Calculated properties

* LaFe2Co3 [P6/mmm]: GGA-PBE magnetic moment 1.5 μB/atom
* Y2In3N5 [Cmc2_1, no. 36]: HSE calculated min. direct gap 2.26 eV
* NaMn2CuAs2 [Pmmn, no. 59]: r²SCAN degree of spin polarisation of a current flowing in the best direction 0.0 %, maximum altermagnetic spin splitting 0.00 eV, mean altermagnetic band splitting 0.000 eV
* BaIr4B4 [P4_2/n, no. 86]: GGA-PBE ΔEf -0.4 eV per atom
* iridarsenite (IrAs2), species: As: r2SCAN+rVV10 reaction energy ΔE_rxn for loss of As(s) 0.84 eV per As atom, weight loss as arsenic in the first decomposition step 43.8 %
* ordered Ba0.5Sr0.5HfO3 [Imm2, no. 44], compare: elements: BEEF-vdW formation energy calculated with the BEEF-vdW functional -3.390 eV per atom, formation energy uncertainty from the BEEF-vdW ensemble 0.318 eV per atom
* YMgBC2 [C2/m], no spin: r²SCAN compression modulus 106 GPa
* Mn5Co8Ge3 [R-3m, no. 166]: r²SCAN magnetic moment 1.4 μB/atom
* HgMn(SeCN)4 [I-4, no. 82]: r²SCAN ΔEf 0.1 eV per atom
* YFeGe2 [P21/m]: r²SCAN ΔEf -0.5 eV per atom
* Ca2CrRuO6 [R-3, no. 148]: r2SCAN+U mean atomic volume 11 A^3/atom
* Bi2O3 [Cmc2_1, no. 36]: r²SCAN magnetic moment 0.0 μB/atom
* K2ZnSi [Cmcm, no. 63]: HSE06, on r2SCAN's cells rate of change of the HSE06 band gap with pressure -37.3 meV per GPa
* Sr2CuTiO5 [P4mm, no. 99]: r2SCAN+U magnetic moment 0.0 μB/atom
* BiHC2O6 [C2, no. 5]: HSE mean atomic volume 12 A^3/atom
* Li3Ni2H10 [Fmmm, no. 69]: r²SCAN ρ_calc 1.98 g/cc, E_compound − E_competing phases 77 meV/atom, atomisation energy per atom 2.67 eV per atom, Fermi-level density of states 0.04 per eV per atom